Crystal & Space group & System & Method & Remark & Result \\
\hline
ZrTaW2C4 & P21/m & (001) surface, 9.0 Å film & HSE & doubtful: it includes the strain energy of another functional's geometry & surface energy γ 1.55 J/m^2 \\
SrHSBr (112̄0) & P6₃mc & film 11.7 angstroms in thickness & GGA-PBEsol & - & electron affinity 2.14 eV \\